Calculated properties

monoclinic PdTeSe [#14], (010) facet, thickness t = 9.6 Å by r2SCAN meta-GGA → electronic DOS in a window of about ±0.2 eV centered on the Fermi energy 0.559 states/eV per atom
MnCoAs [P4/nmm], (100) surface, 9.0 Å film by DFT (PBEsol) (remark: doubtful) → electronic DOS in a window of about ±0.2 eV centered on the Fermi energy 0.599 states/eV per atom, spin polarization P close to the Fermi level -5.66 %
rhombohedral PtCuAl₄ [#166], (112̄0) facet, thickness t = 4.1 Å by DFT (PBEsol) → electronic DOS in a window of about ±0.2 eV centered on the Fermi energy 0.619 states/eV per atom
FeCo2Pt3 [C2/m], (010) surface, 3.8 Å film by WC → electronic DOS in a window of about ±0.2 eV centered on the Fermi energy 1.234 states/eV per atom, spin polarization P close to the Fermi level -71.76 %, max. atomic spin moment ms 3.291 Bohr magnetons